At the HSE level, a Sn atom occupying a Ge lattice site in BaPdSiGe2 in I4mm, #107 (sublattice concentration 1/10) shows a DOS within ~0.4 eV of EF of 0.300 states/eV per atom.
At the HSE level, the (100) surface of ThIrSi3 in I4mm (4.2 Å film) shows a DOS within ~0.2 eV of EF of 0.394 states/eV per atom.
At the r²SCAN level, a (11-20)-oriented surface of palladium(II) metaarsenate in P-31m, #162 (4.9 Å thick film) shows a calculated smallest direct gap of 1.991 eV.
At the SevenNet-l3i5 (machine-learned potential) level, Mn4Co6SiGe in Amm2, #38 shows an average volume per atom of 11.5 Å³ per atom.
According to r²SCAN, Sc4AsTe3 in I4/mmm, #139 has a DOS within ~0.4 eV of EF of 0.583 states/eV per atom.
At the GGA-PBEsol level, a neutral N monovacancy (next to 2 Al and 4 Sc) in YSc3Al2N6 in C2/m, #12 (relative to the pure elements, supercell of 36 atoms) shows a ΔEf of 3.37 eV.
At the r²SCAN level, Zr5TiC6 in C2/m shows a DOS within ~0.4 eV of EF of 0.139 states/eV per atom.
At the AM05 level, TiMoN in P4/nmm, #129 shows a DOS within ~0.4 eV of EF of 0.561 states/eV per atom.
According to DFT-LDA, a (0001)-oriented surface of nickel monoselenide in P6_3/m, #176 (7.5 Å thick film) (remark: doubtful: it includes the strain energy of another functional's geometry) has a surface energy of 0.45 J m-2.
According to rVV10, a 2D slab of KSnFI2 in P2_1/m, #11 (1-layer-thick film) has a hole effective mass mh* harmonically averaged over directions of 0.672 m_0.
According to GGA-PBEsol, a (100)-oriented surface of FeCoPt2 in I4/mmm, #139 (5.7 Å thick film) has a DOS within ~0.2 eV of EF of 1.218 states/eV per atom, a spin polarization ratio near the Fermi energy of -59.52 % and a largest local spin magnetic moment μ_spin of 3.249 μ_B.
At the HSE level, an Au atom occupying a Ni lattice site in Zr5NiSb3 in P6_3/mcm, #193 (sublattice concentration 1/4) shows a substitution energy E_sub of -0.21 eV.
At the r²SCAN level, Se substituting for S (site 2 of 3) in Sr2SiS4 in P21/m (1 in 16) shows a substitution energy E_sub of 0.36 eV.
At the GGA-PBEsol level, a (100) film of Ba2Au5Ga (about 10 Å thick (on the ordered crystal's own axes), with Cu for the outermost Au) shows an average distance from each atom to its closest neighbor of 2.671 Å, a thickness between the outermost atoms of 8.796 Å and a dNN between a substituted site and the rest of the film of 2.593 Å.
According to r²SCAN, a Ni atom occupying a Si lattice site in Ru2Si in Pnma, #62 (sublattice concentration 1/8) has a substitution energy E_sub of 2.16 eV.
At the rSCAN level, MgCd2HgS4 in P3m1 shows a calculated maximum bandgap in the neighbourhood of the Fermi energy of 1.145 eV and a calculated HOMO-LUMO energy gap ΔEHL of 1.145 eV.